DFT results

At the HSE06 level, Fe on Si's site near the interface of pseudomorphic Si0.75Ge0.25 on Si(001) (2.1 Å into the Si0.75Ge0.25 from interface 1, at a site bonded to 4 Si) (remark: one site in one model) shows a Franck–Condon (vertical) charge transition level, 0 → -1, above the Si$_{0.75}$Ge$_{0.25}$ valence band edge of 0.28 eV, a relaxation energy after the vertical transition from charge 0 to -1 of 0.08 eV and a ΔQ (0/-1) of 1.5 amu^½ Å.